DFT results

Calculations on Ag₃Pd₂Sn in C2, #5 with r²SCAN yield an a-axis length of 8.727 Å, a cell parameter along the b axis of 5.116 Å, a c of 5.576 Å, a volumetric mass density of 10.62 g/cc, a mean nearest-neighbour distance of 2.801 Å and a ∠(a, c) of the conventional cell of 124.6 degrees.